r2SCAN+rVV10 run on hydroxylated anatase TiO2(001), with 4.7 terminal OH per nm², reaction OH* + H2S → SH* + H2O (surface group's replacement), 1.28 nm² cell finished: Bader partial charge of the reacting titanium atom at the transition state = 2.28 e, Bader partial charge of the reacting oxygen atom at the transition state = -1.22 e, Bader partial charge of the reacting sulfur atom at the transition state = -0.35 e, Bader partial charge of the reacting hydrogen atom at the transition state = 0.39 e
r2SCAN+rVV10 run on bare tetragonal SrTiO3(001), TiO2-ended, etch step PF3(g) → F (on 1 Ti) + PF2 (on 1 O and 1 Ti) (PF3 breaking its P-F bond), 1.21 nm² cell finished: atomic charge of the reacting Ti atom at the transition state from Bader analysis = 2.31 e, atomic charge of the reacting O atom at the transition state from Bader analysis = -1.28 e, atomic charge of the reacting P atom at the transition state from Bader analysis = 2.31 e, atomic charge of the reacting F atom at the transition state from Bader analysis = -0.81 e